First-principles data

formula & symmetry & system & functional & remark & result \\
\hline
NiPtZr$_4$ & P4/mmm, no. 123 & - & MACE-MPA-0 (machine-learned potential) & - & Γ-point frequency of the computational cell's topmost phonon branch 219.7 cm^-1 \\
Ba4N2HI & R-3m & +1.5% uniaxial strain along [0001] & PBEsol & without LO-TO splitting & highest Γ-point phonon frequency 689 cm^-1 \\